| compound | system | theory | remark | result |
|---|---|---|---|---|
| Ru at the Σ3 (112)[11̄0] CTB in BCC Mo | substituting for Mo, 8.22 solute atoms per nm² | r2SCAN | the solute changed the boundary's structure | min. Ru-Mo interatomic distance, d_min 2.61 Å; nearest-neighbor Ru-Ru distance (shortest) 2.73 Å; Bader-analysis charge state of the ruthenium solute (negative = electrons gained) -0.64 e; increase in normal expansion over the pure, solute-free grain boundary -0.12 Å |
| one Ru atom on free-standing monolayer 1H-MoS2 with Re in place of one Mo | at the transition state for passing through | r²SCAN+rVV10 | - | shortest ruthenium–molybdenum distance 2.64 Å; sheet distortion energy (E_dist) 7.13 eV |